Simulation summary

orthorhombic GaPd2La6 [#71] by r2SCAN meta-GGA -> mean Bader charge (La) 0.85 e, mean Bader charge (Pd) -1.68 e, mean Bader charge (Ga) -1.74 e
tetragonal Ir2SmGe2 [#129] by r2SCAN meta-GGA -> mean Bader charge (Sm) 1.70 e, mean Bader charge (Ir) -1.15 e, mean Bader charge (Ge) 0.30 e
tetragonal Ga5IrY [#123] by r2SCAN meta-GGA -> mean Bader charge (Y) 1.53 e, mean Bader charge (Ir) -1.47 e, mean Bader charge (Ga) -0.01 e
trigonal Sn2Cr7Ga2Zn2Ba2O22 [#164] by r2SCAN+U -> mean Bader charge (Ba) 1.63 e, mean Bader charge (Zn) 1.35 e, mean Bader charge (Ga) 1.90 e, mean Bader charge (Cr) 1.89 e, mean Bader charge (Sn) 2.58 e, mean Bader charge (O) -1.28 e
monoclinic PaSe2S [#11] by r2SCAN+rVV10 -> mean Bader charge (Pa) 2.19 e, mean Bader charge (Se) -0.55 e, mean Bader charge (S) -1.09 e
Bi2CoRhO6 [P21/c] by r2SCAN+U -> mean Bader charge (Bi) 1.99 e, mean Bader charge (Co) 1.42 e, mean Bader charge (Rh) 1.50 e, mean Bader charge (O) -1.15 e
monoclinic PuUTl2S4 [#10] by r2SCAN+rVV10 -> mean Bader charge (Tl) 0.59 e, mean Bader charge (U) 1.96 e, mean Bader charge (Pu) 1.74 e, mean Bader charge (S) -1.22 e
Co4Ni7Cu [P-3m1] by r2SCAN meta-GGA -> mean Bader charge (Co) 0.12 e, mean Bader charge (Ni) -0.07 e, mean Bader charge (Cu) 0.01 e
cubic ordered Sr0.5Ca0.5Pd [#225] by r2SCAN meta-GGA -> mean Bader charge (Sr) 1.29 e, mean Bader charge (Ca) 1.35 e, mean Bader charge (Pd) -1.32 e
C6H8Cl2N2Pd [P2/c] by r2SCAN+rVV10 -> mean Bader charge (N) -1.10 e, mean Bader charge (H) 0.26 e, mean Bader charge (Pd) 0.70 e, mean Bader charge (C) 0.10 e, mean Bader charge (Cl) -0.59 e
trigonal Cs2SnP2O8 [#147] by r2SCAN meta-GGA -> mean Bader charge (Cs) 0.89 e, mean Bader charge (Sn) 2.77 e, mean Bader charge (P) 3.88 e, mean Bader charge (O) -1.54 e
orthorhombic ZnRh2Zr2 [#71] by r2SCAN meta-GGA -> mean Bader charge (Zr) 1.55 e, mean Bader charge (Rh) -1.53 e, mean Bader charge (Zn) -0.05 e
orthorhombic CoTbSi2 [#63] by r2SCAN meta-GGA -> mean Bader charge (Tb) 1.58 e, mean Bader charge (Co) -0.99 e, mean Bader charge (Si) -0.29 e
Cu6MnTaS8 [P-4m2] by r2SCAN meta-GGA -> mean Bader charge (Cu) 0.53 e, mean Bader charge (Mn) 1.09 e, mean Bader charge (Ta) 1.86 e, mean Bader charge (S) -0.77 e
orthorhombic GaSc6Si2 [#71] by r2SCAN meta-GGA -> mean Bader charge (Sc) 1.11 e, mean Bader charge (Ga) -2.44 e, mean Bader charge (Si) -2.12 e
monoclinic BiAuY4Se2 [#10] by r2SCAN+rVV10 -> mean Bader charge (Y) 1.73 e, mean Bader charge (Au) -2.06 e, mean Bader charge (Bi) -1.72 e, mean Bader charge (Se) -1.57 e
orthorhombic C6HCl6N [#57] by r2SCAN+rVV10 -> mean Bader charge (C) 0.36 e, mean Bader charge (H) 0.14 e, mean Bader charge (N) -1.28 e, mean Bader charge (Cl) -0.17 e
tetragonal FeMgAs [#129] by r2SCAN meta-GGA -> mean Bader charge (Mg) 1.63 e, mean Bader charge (Fe) 0.18 e, mean Bader charge (As) -1.81 e
orthorhombic BaGe5 [#74] by r2SCAN meta-GGA -> mean Bader charge (Ba) 1.31 e, mean Bader charge (Ge) -0.26 e
triclinic SnScFe2O6 [#1] by r2SCAN+U -> mean Bader charge (Fe) 1.68 e, mean Bader charge (Sc) 2.13 e, mean Bader charge (Sn) 2.55 e, mean Bader charge (O) -1.34 e
monoclinic Be2MgSe3 [#9] by r2SCAN meta-GGA -> mean Bader charge (Mg) 1.64 e, mean Bader charge (Be) 1.64 e, mean Bader charge (Se) -1.64 e
CsK2VF6 [P21/c] by r2SCAN+U -> mean Bader charge (Cs) 0.93 e, mean Bader charge (K) 0.90 e, mean Bader charge (V) 2.12 e, mean Bader charge (F) -0.81 e
Ca2GaGe [P21/m] by r2SCAN meta-GGA -> mean Bader charge (Ca) 1.36 e, mean Bader charge (Ga) -1.11 e, mean Bader charge (Ge) -1.60 e
Ni3Pt4B2 [C2/m] by r2SCAN meta-GGA -> mean Bader charge (Ni) 0.25 e, mean Bader charge (Pt) -0.27 e, mean Bader charge (B) 0.16 e
monoclinic CaBi2Ta2O9 (calcium bismuth tantalate) [#12] by r2SCAN meta-GGA -> mean Bader charge (Ca) 1.65 e, mean Bader charge (Bi) 1.97 e, mean Bader charge (Ta) 3.04 e, mean Bader charge (O) -1.30 e
monoclinic C2H4K2N8O2 [#14] by r2SCAN+rVV10 -> mean Bader charge (K) 0.88 e, mean Bader charge (C) 1.05 e, mean Bader charge (O) -1.29 e, mean Bader charge (N) -0.47 e, mean Bader charge (H) 0.62 e
BaSr2CaRh [P4/mmm] by r2SCAN meta-GGA -> mean Bader charge (Ba) 0.47 e, mean Bader charge (Sr) 0.99 e, mean Bader charge (Ca) 0.93 e, mean Bader charge (Rh) -3.24 e
tetragonal Zn2Pd3 [#123] by r2SCAN meta-GGA -> mean Bader charge (Pd) -0.33 e, mean Bader charge (Zn) 0.49 e
Y2GaTe [Cmcm] by r2SCAN+rVV10 -> mean Bader charge (Y) 1.57 e, mean Bader charge (Ga) -1.64 e, mean Bader charge (Te) -1.50 e
orthorhombic AuCuLa3 [#63] by r2SCAN meta-GGA -> mean Bader charge (La) 0.99 e, mean Bader charge (Cu) -1.21 e, mean Bader charge (Au) -1.76 e
Al3Li4Ge3O12Br sodalite by r2SCAN meta-GGA -> mean Bader charge (Li) 0.91 e, mean Bader charge (Al) 2.57 e, mean Bader charge (Ge) 2.49 e, mean Bader charge (O) -1.50 e, mean Bader charge (Br) -0.88 e
Sc5MoRu6 [Immm] by r2SCAN meta-GGA -> mean Bader charge (Sc) 1.50 e, mean Bader charge (Mo) 0.61 e, mean Bader charge (Ru) -1.35 e